Calculations on an O atom (bonded to 1 In, 1 Ga and 2 Zn; to 1 In, 1 Ga and 1 Zn without the defect; 3.12 Å from the defect) at an O vacancy holding one H (charge -1; as H on metal; the missing O was bonded to 2 In and 2 Zn; nearest metals Zn at 1.9 Å, In at 2.0 Å, In at 2.5 Å, Zn at 2.8 Å and In at 3.5 Å) in amorphous InGaZnO4 quenched at 270 K/ps with r2SCAN (remark: such values missed their lab check; a learned potential made the glass; metals trap two of the electrons, and in HSE06 such forms are almost never as stable as charge +1; includes a lasting rearrangement of the glass) yield a ¹⁷O quadrupolar coupling constant C_Q of 2.73 MHz and an asymmetry parameter η of the electric field gradient tensor of 0.51.